Computed values

Q: What does HISS give for oxygen vacancy near the a-Y2O3/a-SiO2 interface (a-Y2O3 side, 2.7 Å from interface 1, site with 4 Y nearest neighbors) (remark: one site in one model; a metastable level in HSE06; a nearby site is lower; a lower state of another sort isn't counted; the same calculation in HSE06 missed its lab check)?
A: The trap energy E_T − E_V for the +1/0 transition, with respect to the a-Y2O3 valence band is 4.13 eV.